DFT-PBEsol gives the (303̄2) facet of cobalt (Co) (space group P6₃/mmc) (non-reconstructed, misoriented from (101̄1), terraces capped by a narrowly spaced plane pair, energetically preferred edge termination at the PBEsol level, its lowest-coordination site being Co with 8 nearest neighbors) (remark: not checked against measurements) a WF of 4.91 eV. As measured, Co (hcp, P63/mmc) has a work function of 5 eV.